Calculated properties

formula & symmetry & system & functional & remark & E_f [eV] & experiment \\
\hline
HfSSe & P3m1 & neutral Se vacancy, 27-atom cell, from the pure elements & SevenNet-0+D3(BJ) (machine-learned potential) & - & 2.69 & - \\
monoclinic Hf2Zr3N5 & C2/m, No. 12 & neutral hafnium monovacancy, pure-element reservoirs, 30-atom supercell & r2SCAN meta-GGA & doubtful: it includes the strain energy of another functional's geometry & 2.09 & - \\
orthorhombic In6P5As & C222, No. 21 & neutral phosphorus self-interstitial, pure-element reservoirs, 24-atom supercell & PET-OMat-S (machine-learned potential) & - & 2.50 & - \\
tetragonal Nb3Sb & P42/mmc, No. 131 & neutral niobium antisite on the antimony site, -2.4% biaxial (001) strain, 32-atom supercell, Nb-rich conditions & r2SCAN+SOC & doubtful: it includes the strain energy of another functional's geometry & 0.31 & - \\
monoclinic In2GaAlN4 & P21, No. 4 & neutral aluminum self-interstitial, pure-element reservoirs, 32-atom supercell & SevenNet-0 (machine-learned potential) & - & 3.12 & - \\
LiRhAl2 & Fm-3m & neutral Rh vacancy, 32-atom cell, from the pure elements & r2SCAN meta-GGA & - & 3.39 & - \\
rhombohedral GeSi9 & R3m, No. 160 & neutral argon interstitial, 40-atom supercell, Ge-rich conditions & DFT (PBEsol) & doubtful: the cell, or its vacuum, may be too small for this result & 4.91 & - \\
rhombohedral ScAlO3 & R3c, No. 161 & neutral aluminum antisite on the scandium site, pure-element reservoirs, 40-atom supercell & DFT (PBE) & doubtful: it includes the strain energy of another functional's geometry & 1.61 & - \\
In4Se3S & P3m1 & neutral S vacancy, 32-atom cell, from the pure elements & r2SCAN+D3(BJ) & - & 2.95 & - \\
orthorhombic CoNiB2 & Amm2, No. 38 & neutral carbon interstitial, pure-element reservoirs, 24-atom supercell & MACE-MPA-0 (machine-learned potential) & - & 3.42 & - \\
monoclinic Al5BP6 & Cm, No. 8 & neutral aluminum self-interstitial, pure-element reservoirs, 36-atom supercell & SCAN & doubtful: it includes the strain energy of another functional's geometry & 1.49 & - \\
monoclinic SnGeSi4N8 & Pm, No. 6 & neutral germanium antisite on the silicon site (site 3 of 4), pure-element reservoirs, 28-atom supercell & r2SCAN meta-GGA & doubtful: it includes the strain energy of another functional's geometry & 2.45 & - \\
Na4Li2MnCl8 & I4/mmm & neutral Na vacancy, 30-atom cell, from the pure elements & DFT (PBE) & - & 3.17 & - \\
LiHg3 & P63/mmc & neutral B interstitial, under +1.2% of biaxial strain in the (0001) plane, 24-atom cell, Hg-rich & r2SCAN meta-GGA & doubtful & 2.69 & - \\
rhombohedral Ga5AlP2As4 & R3, No. 146 & neutral arsenic monovacancy (next to 1 Al and 3 Ga), pure-element reservoirs, 24-atom supercell & PBE+D3 & doubtful: it includes the strain energy of another functional's geometry & 3.04 & - \\
β-LiPb & Pm-3m & neutral Pb vacancy, 32-atom cell, Pb-rich & PBE+D3 & doubtful & 0.87 & - \\
trigonal ZrTiS4 & P-3m1, No. 164 & neutral sulfur self-interstitial, biaxially strained by +1% in the (0001) plane, supercell of 24 atoms, pure-element chemical potentials & PET-OMat-S+D3(BJ) (machine-learned potential) & - & 0.87 & - \\
Ga4P3N & Amm2 & neutral N vacancy, 32-atom cell, from the pure elements & DFT-LDA & - & 2.28 & - \\
rhombohedral Sn2SSe & R-3m, No. 166 & neutral sulfur monovacancy, pure-element reservoirs, 32-atom supercell & SCAN & doubtful: it includes the strain energy of another functional's geometry & 2.08 & - \\
orthorhombic Pb2ZrTiO6 & Pmm2, No. 25 & neutral oxygen monovacancy (next to 2 Zr), pure-element reservoirs, 30-atom supercell & DFT (PBE) & doubtful: it includes the strain energy of another functional's geometry & 4.99 & - \\
tetragonal Hf3TiN4 & I4/mmm, No. 139 & neutral carbon interstitial, pure-element reservoirs, 32-atom supercell & PET-OMAD-S (machine-learned potential) & doubtful & 4.49 & - \\
monoclinic Cu2InAlO4 & C2/m, No. 12 & neutral indium monovacancy, (001) biaxial strain ε = -0.5% (indexed on the ordered crystal's axes), 32 atoms per cell, elemental reference states & DFT (PBEsol) & - & 4.36 & - \\
tetragonal Cd2SeTe & P-4m2, No. 115 & neutral tellurium antisite on the selenium site, pure-element reservoirs, 32-atom supercell & PET-OMAD-S+D3(BJ) (machine-learned potential) & - & 0.40 & - \\
monoclinic In3Al2P5 & Cm, No. 8 & neutral phosphorus monovacancy (site 3 of 5), pure-element reservoirs, 30-atom supercell & DFT (PBE) & - & 4.15 & - \\
rhombohedral GaAlO3 & R32, No. 155 & neutral aluminum antisite on the gallium site, pure-element reservoirs, 40-atom supercell & PBE+D3 & doubtful: it includes the strain energy of another functional's geometry & -3.10 & - \\
tetragonal CdHg3Se4 & P-42m, No. 111 & neutral mercury monovacancy (site 2 of 2), biaxially strained by -0.5% in the (001) plane, supercell of 32 atoms, pure-element chemical potentials & PET-MAD-S 1.6 (machine-learned potential) & - & 1.89 & - \\
trigonal SnPt3S2Se6 & P3m1, No. 156 & neutral selenium monovacancy (site 5 of 6), pure-element reservoirs, 36-atom supercell & optB88-vdW & doubtful: it includes the strain energy of another functional's geometry & 1.76 & - \\
monoclinic NbSnS4 & P2/m, No. 10 & neutral sulfur monovacancy (next to 2 Nb and 1 Sn), pure-element reservoirs, 24-atom supercell & DFT (PBE) & doubtful: it includes the strain energy of another functional's geometry & 0.94 & - \\
In & R-3m & neutral In vacancy, 27-atom cell, from the pure elements & r2SCAN meta-GGA & doubtful & 0.35 & In (I4/mmm): vacancy formation energy = 0.57 eV \\
orthorhombic NbWSi4 & Cmmm, No. 65 & neutral niobium monovacancy, pure-element reservoirs, 36-atom supercell & PET-OMat-S (machine-learned potential) & - & 4.04 & - \\
orthorhombic AlInPSb & Pmm2, No. 25 & neutral phosphorus antisite on the aluminum site, pure-element reservoirs, 32-atom supercell & PET-OMat-S (machine-learned potential) & - & 1.84 & - \\
NaLiAg6 & C2/m & neutral Na vacancy, 32-atom cell, from the pure elements & PET-OMAD-S (machine-learned potential) & - & 0.84 & - \\